Compound, Space group, Case, Functional, Remark, Result
Ba2TiMoO6, I4/mmm, -, optB88-vdW, -, electronic density of states near the Fermi level (within about 0.4 eV) 0.347 states/eV per atom
PtTiTe₄, P-3m1, -, r2SCAN+SOC, -, electronic density of states near the Fermi level (within about 0.4 eV) 0.472 states/eV per atom
Ni₂ZrHfGe₄, P4mm, "manganese incorporated on the nickel sublattice, substituted fraction x = 1/8", PBEsol, -, energy of substitution 0.57 eV
MgBaS₂, -, "slab model of the (001) surface, ca. 9 Å thick, in the ordered crystal's own setting, outermost Ba sites occupied by Ca", WC, -, EA 2.68 eV
Zn₄Au₃MgBa₂, P-4m2, -, EV93, -, electronic density of states near the Fermi level (within about 0.4 eV) 0.535 states/eV per atom
LaF₂I, R-3m, "neutral fluorine-site vacancy (6-fold site), pure-element reservoirs, 32-atom supercell", rVV10, -, E_form 6.20 eV
SrZn3, C2/m, "(100) surface, 6.1 Å film", BEEF-vdW, -, electronic density of states near the Fermi level (within about 0.4 eV) 0.631 states/eV per atom
Ga₄Ir₄Sr₃, I-42m, "tin incorporated on the gallium sublattice, substituted fraction x = 1/12", r2SCAN+SOC, doubtful: it includes the strain energy of another functional's geometry, energy of substitution 0.27 eV
Ca5Ir3O12, P-62m, "Ga substituting for Ca (6-fold site), 1 in 10", HSE06, -, electronic density of states near the Fermi level (within about 0.4 eV) 0.275 states/eV per atom
Cu₂RhSc, P4/mmm, "neutral rhodium-site vacancy, 32-atom host supercell", r2SCAN, -, electronic density of states near the Fermi level (within about 0.4 eV) 0.337 states/eV per atom
Ru4Ir4Co, -, "(100) film, about 8 Å thick (on the ordered crystal's own axes)", HSE06, -, net spin moment 0.45 μB per atom
AlAu₂, -, "slab model of the (110) surface, ≈10-Å-thick layer", PBEsol, -, electronic density of states near the Fermi level (within about 0.2 eV) 0.263 states/eV per atom